Computed values

* hydrogen-terminated diamond(100) (2×1), a single H on every dimer atom, etch step (*C)CH3 + H(g) → *C• + CH4(g) (H• breaking the last C-C back bond; once the site has reacted with 2 H2), surface area of 1.01 nm² per cell: r2SCAN+rVV10 q_Bader(H, reacting atom) at the TS -0.08 e
* interstitial Zn near the interface in model 2 of a-SiO₂ on a-InGaZnO₄, depth of 0.7 Å in amorphous SiO₂ from interface 1, 4 O neighbor(s) in charge state +2, 4 O neighbor(s) in charge state 0: TASK (remark: one site in one model; a metastable level in HSE06; includes a wider rearrangement of the stack; not converged with the cell's size; the same calculation in HSE06 missed its lab check) Fermi level above the amorphous InGaZnO₄ VBM at which charge states +2 and +1 have equal formation energy 1.51 eV, Fermi level above the amorphous InGaZnO₄ VBM at which charge states +1 and 0 have equal formation energy 1.32 eV
* a shorted capacitor of wurtzite ZnO (0001) between N-ended ZrN(111) electrodes, 8 cation planes thick, rock-salt ZrN strained to fit the film, abrupt single-domain model, at the interface that the polarization points away from: r2SCAN+rVV10 (remark: not checked against measurements) number of contacts per unit area between film O and electrode Zr atoms 11.1 per nm², shortest distance from a film oxygen atom to an electrode zirconium atom 2.41 Å, mean contact distance d(O_film–Zr_electrode) 2.41 Å, number of contacts per unit area between film Zn and electrode Zr atoms 33.3 per nm², shortest distance from a film zinc atom to an electrode zirconium atom 3.49 Å, mean contact distance d(Zn_film–Zr_electrode) 3.50 Å
* adsorbate-free α-quartz SiO₂(0001) slab capped by siloxane linkages, reaction H2 → H* + H* (dissociative adsorption), in-plane supercell area of 1.44 nm²: r2SCAN+rVV10 (remark: another bond may react more easily; may be largely strain) new H-O bond length in the product 0.96 Å, new H-Si bond length in the product 1.45 Å
* ordered Hf₀.₅Zr₀.₅O₂ in Pc, monoclinic, Sr-for-Hf substitution next to a Ga-for-Hf substitution, -3 charge state, polar o-phase, Hf and Zr ordered on alternate (001) planes: DFT-r2SCAN (remark: such values missed their lab check) O 1s E_B(defective) − E_B(pristine) in the initial-state picture for an atom 3.0 Å from the defect centre -0.61 eV, O 1s E_B(defective) − E_B(pristine) in the initial-state picture for an atom 3.4 Å from the defect centre -0.81 eV, O 1s E_B(defective) − E_B(pristine) in the initial-state picture for an atom 3.5 Å from the defect centre -1.17 eV, O 1s E_B(defective) − E_B(pristine) in the initial-state picture for an atom 3.6 Å from the defect centre -0.15 eV, O 1s E_B(defective) − E_B(pristine) in the initial-state picture for an atom 3.8 Å from the defect centre -0.27 eV, O 1s E_B(defective) − E_B(pristine) in the initial-state picture for an atom 4.0 Å from the defect centre -0.58 eV
* adsorbed CH₃C layer on ZrAl₃(110) (D0₂₃ structure, Al-terminated), in-plane cell area 1.47 nm²: RPBE//rev-vdW-DF2 (remark: not checked against measurements; the surface itself rearranges) adlayer formation energy per adsorbate at 8.2/nm², with gaseous CH₄ and H₂ as reference states 3.18 eV, adlayer formation energy per adsorbate at 8.8/nm², with gaseous CH₄ and H₂ as reference states 3.27 eV, adlayer formation energy per adsorbate at 9.5/nm², with gaseous CH₄ and H₂ as reference states 3.37 eV, adlayer formation energy per adsorbate at 10.2/nm², with gaseous CH₄ and H₂ as reference states 3.49 eV
* amorphous In-Ga-Zn oxide (In:Ga:Zn = 2:1:3), O atom (bonded to 1 In and 3 Zn at 1.99 to 2.16 Å), defect-free, quenched sample 6: DFT-r2SCAN (remark: such values missed their lab check; a learned potential made the glass) electric quadrupole coupling constant C_Q of the O-17 nucleus 2.87 MHz, asymmetry η_Q of the quadrupole coupling tensor 0.68
* one adsorbed indium atom at a step with a triangular microfacet (B type) on the (0001) surface of hafnium: transition-state theory on PBEsol (remark: the same calculation in r2SCAN+rVV10 missed its lab check on barriers; the prefactor is assumed, and may be tenfold off) interlayer mass-transport rate per path, exchange mechanism, downward, at 25 °C 1e+07 s⁻¹, interlayer mass-transport rate per path, exchange mechanism, downward, at 100 °C 1.2e+08 s⁻¹, interlayer mass-transport rate per path, exchange mechanism, downward, at 250 °C 2.1e+09 s⁻¹, interlayer mass-transport rate per path, exchange mechanism, downward, at 400 °C 1e+10 s⁻¹
* diamond cubic Si in Fd-3m, B on Si's site next to interstitial Si, net spin 1 μB at charge 0 and 0 μB at charge -1: HISS (remark: one charge is never the lowest (negative U); such values missed their lab check) vertical optical emission energy, conduction band to defect, charge 0 before capture 0.13 eV, Franck-Condon photoionization energy for electron release from charge -1 0.70 eV, photon energy of vertical emission on hole capture at charge -1, if radiative 0.72 eV, vertical optical transition energy for hole ionization at q = 0 1.29 eV
* rupture of the Si–N linkage of Si(NHSiH₃)(NH₂)₂-NH₂, a molecular model of silicon nitride, by F⁻ together with NH₄⁺ in aqueous medium, 3 additional explicit water molecules, 1 M preassociated etchant, associative pathway: PBE0-D3(BJ)/SMD//B3LYP-D4 (remark: this method missed its lab check; ωB97M-V's Si-N barriers are far below those from measured etch rates) Gibbs free energy barrier at 25 °C (largest rise from the reactants or any preceding minimum) 43.0 kJ mol⁻¹, log10 of the pseudo-first-order Eyring rate constant per bond in s⁻¹ at 25 °C and 1 mol/L preassociated etchant 5.3
* Re impurity at the (101̄1) symmetric tilt boundary with [12̄10] tilt axis in hexagonal close-packed Ru, solute on the Ru site 1.9 Å away from the interface plane, boundary area of 0.66 nm² per solute atom: DFT-r2SCAN (remark: this method missed its lab check) energy of the segregated solute minus that of the solute on a substitutional site in bulk Ru 0.00 eV
* quartz-type germania, Co hopping between interstitial positions, path: the lowest for long-range travel along one line, charge +2: DFT-HSE06 (remark: a rival form or path lies close; the supercell may bias an open shell's anisotropy; not checked against measurements) minimum eigenvalue of ΔP_ij = P_ij(saddle) − ⟨P_ij(ground state)⟩, averaged over orientations, P being the elastic dipole tensor (positive for expansion) -3.2 eV, intermediate principal value of the saddle-point elastic dipole tensor relative to the orientation-averaged ground state (positive = expansive) -2.6 eV, largest eigenvalue of ΔP_ij = P_ij(saddle) − ⟨P_ij(ground state)⟩ averaged over orientations (positive for lattice expansion) 2.8 eV
* InAs (indium arsenide) in F4̄3m, cubic, sheared along [100] on (001), cell otherwise free to relax: HSE06 on r2SCAN geometries (remark: the same calculation in r2SCAN missed its lab check) ideal shear strength τ_max (estimated at the strain where the r2SCAN stress peaks) 8.95 GPa
* low-density amorphous InGaZnO₄ (5.24 g/cm³), O atom (neighbours Ga at 1.82 Å (which has 4 O), Zn at 1.99 Å (5 O), In at 2.05 Å (6 O)), melt-quench model no. 5, without defects, 1 eV smearing, energy calibration from the experimental ZnO peak position: LAK with a full core hole on r2SCAN geometries (remark: such values missed their lab check; a learned potential made the glass) X-ray absorption onset E_onset at the O K edge (0.25 Mb criterion) 531.92 eV, intensity-weighted mean energy of the O K-edge absorption (528–548 eV) 538.90 eV, energy of the 1st of 5 peaks in the oxygen K-edge X-ray absorption spectrum 533.5 eV, photon energy of O K-edge absorption peak 2 of 5 537.1 eV, position of the 3rd of 5 oxygen K-edge X-ray absorption peaks 539.0 eV, energy position of peak 4 of 5 in the O K-edge X-ray absorption near-edge structure 542.8 eV
* amorphous 3:2:1 indium-gallium-zinc oxide, In atom (bonded to 6 O; 3.61 Å from the defect) at interstitial H (charge -1; as a hydroxyl; nearest metals Ga at 2.4 Å, In at 2.7 Å, Ga at 2.8 Å, Ga at 3.0 Å and Ga at 3.0 Å): LAK on r2SCAN geometries (remark: such values missed their lab check, which had only other elements; a learned potential made the glass; metals trap two of the electrons, and in HSE06 such forms are almost never as stable as charge +1) C_Q(¹¹⁵In) -284 MHz
* H_i defect in amorphous Sn-Zn oxide, cation ratio Sn:Zn = 1:1, mean over 5 sites with 2 Sn around the hydroxyl's O: DFT-HSE06 (remark: a learned potential made the glass; not checked against measurements) minimum single-hop proton migration barrier to another O, q = +1 0.65 eV
* Ga-Zn-O in the amorphous phase (Ga:Zn at. ratio 2:1), Zn atom (bonded to 4 O; 2.93 Å from the defect) at an O vacancy (charge +2; the missing O was bonded to 3 Ga; nearest metals Ga at 2.1 Å, Ga at 2.1 Å, Ga at 2.6 Å, Ga at 2.8 Å and Zn at 2.9 Å): HSE06 on r2SCAN geometries (remark: such values missed their lab check; a learned potential made the glass) QCC C_Q for Zn-67 25.2 MHz
* bare GaN(10-10), O atom (bonded to 2 O) of intact adsorbed O3, coverage 1.01 per nm²: r2SCAN+rVV10 (remark: at best metastable, as a reacted form is lower) lower end of the O–O bond-length range 1.42 Å, largest bonded O–O distance 1.49 Å, height relative to the topmost heavy atom of the surface before adsorption 2.1 Å
* CoSi₂ (cobalt disilicide) in Fm3̄m, cubic, one extra Pd atom, in a Co site, the original Co pushed off it: DFT-PBEsol (remark: not checked against measurements) formation energy relative to the most stable Pd site in the extreme Co-rich limit, where a native defect has zero formation energy 0.11 eV, formation energy relative to the most stable Pd site in the extreme Si-rich limit, where a native defect has zero formation energy 0.97 eV, E_f − E_f,min for Pd sites at mid-range chemical potentials 0.54 eV
* monoclinic hafnia in P2₁/c, monoclinic, interstitial Ag atom, μ_i = μ_i(pure element) for every species: DFT-HSE06 (remark: a lower state may be missing; not checked against measurements) E_form at the VBM (q = +2) 0.20 eV
* Mn at the coincidence interface of Ir(111) with Ta-terminated WC-type TaN(0001), one solute atom per 1.02 nm², matched at 16:13 surface cells, rotated by 13.9°, TaN strained by 2.7% and 2.7%: RPBE (remark: not checked against measurements; an idealized interface, with no sites tried inside the TaN) ΔE_seg for the most stable segregation site, bulk Ir substitutional reference (negative = attractive) 0.00 eV
* bromine-doped 2H-MoSe₂ (P63/mmc) at a doping level of 6.7×10²⁰ atoms/cm³ (2.08% Se-site substitution), bulk layered solid, periodic dopant array in the neutral charge state, lattice constrained to that of the undoped solid (r2SCAN+rVV10): r2SCAN on r2SCAN+rVV10 geometries (remark: not checked against measurements) SOC correction to E_F − E_C in a rigid-band model of the pristine host at equal electron density -0.001 eV
* rhombohedral bismuth telluride, interstitial Ti atom: r2SCAN+rVV10 with HSE06 band edges (remark: a lower state may be missing; spin-orbit coupling matters here, and is left out; less sure for a partly filled d or f shell; this method missed its lab check) triple donor level (+3/+2) above E_v 0.35 eV, triple donor level (+3/+2) below E_c 0.49 eV
* zinc blende GaN with Cr on 4.17% of the cation sites, stress-free, one quasi-random Ga46Cr2N48 cell: DFT-PBEsol (remark: the same calculation in HSE06 missed its lab check) calculated energy gap (counting any defect levels) 0.00 eV
* cyclo[C(CH₂O)CHCHCHCH]_ad + O_ad → cyclo[C(CHO)CHCHCHCH]_ad + OH_ad on the (100) surface of Rh: harmonic transition-state theory on optB88-vdW//rev-vdW-DF2 (remark: the same calculation in rev-vdW-DF2 missed its lab check on barriers) log10(k_f/s⁻¹) at 200 °C, per site at unit coverages 1.0, log10(k_f/s⁻¹) at 300 °C, per site at unit coverages 3.1, log10(k_f/s⁻¹) at 400 °C, per site at unit coverages 4.6, 300 °C reverse rate constant per site at unit coverages, log10(k/s⁻¹) 0.6
* unsupported (101) thin film of I41/amd anatase TiO₂ with a thickness of 6 metal-atom layers, Al,F co-doped 2×1 cell, 1 Al on Ti and 1 F on O per 39 Å² cell, bare, dopants in the middle layers: r2SCAN+rVV10 (remark: not checked against measurements) shortest aluminum–fluorine distance 1.88 Å, mean bond-vector change far from the dopant atoms 0.01 Å
* monoclinic gallium(III) oxide, vacancy on the O sublattice next to an In-for-Ga substitution, lowest formation energy configuration for each q: DFT-r2SCAN (remark: the pair may not be bound; not checked against measurements) P_min (q = +2, E_F at VBM), lowest principal value of the elastic dipole tensor P_ij (P > 0 for expansion) 8.6 eV, elastic dipole P_mid (intermediate eigenvalue, positive for outward expansion of the crystal), charge +2, E_F = VBM 16.3 eV, largest principal elastic dipole component, q = +2, Fermi level referenced to and set at the VBM (positive sign for lattice dilation) 17.6 eV
* N3 Nb4 in I4/mmm, tetragonal, Cr-for-Nb substitution, lowest-energy inequivalent site: DFT-r2SCAN net Bader charge of chromium 1.25 e, atomic magnetic moment of chromium 2.52 μ_B, relaxation volume ΔV_rel -2.8 Å^3, nearest Cr–N separation 2.11 Å
* gaseous SiMe2(NHtBu), name: (tert-butylamido)dimethylsilicon: G0W0@ωB97X-D3(BJ)//ωB97X-D3(BJ) (remark: not checked against measurements) electron binding energy of occupied level 13, numbered downward from the highest with degenerate levels taken together 14.5 eV, electron binding energy of occupied level 14, numbered downward from the highest with degenerate levels taken together 14.8 eV, electron binding energy of occupied level 15, numbered downward from the highest with degenerate levels taken together 15.3 eV, electron binding energy of occupied level 16, numbered downward from the highest with degenerate levels taken together 16.0 eV, electron binding energy of occupied level 17, numbered downward from the highest with degenerate levels taken together 16.5 eV, electron binding energy of occupied level 18, numbered downward from the highest with degenerate levels taken together 18.5 eV
* gas-phase dissociative ionization e⁻ + Sn(hmds)(OH) → Sn(hmds) + OH⁺ + 2 e⁻, hmds: bis(trimethylsilyl)amido: ωB97M-V//ωB97X-D3(BJ) (remark: not checked against measurements) 0 K thermochemical limit for the reaction 16.99 eV
* the gas-phase abstraction IrH(PF3)4 + NH2 → Ir(PF3)4 + NH3: ωB97X-D3(BJ) entropy of the doublet transition state relative to the separated reactants at 298 K and 1 bar -139.8 J/(mol K), ΔZPE‡ (doublet, relative to separated reactants) 4.7 kJ mol⁻¹
* the reaction SiClCH3* → CH3* + SiCl* on Si-terminated HfSi(210) (axes b < c < a): rev-vdW-DF2 (remark: not checked against measurements) surface reaction energy ΔE, each adsorbate in its own cell 0.76 eV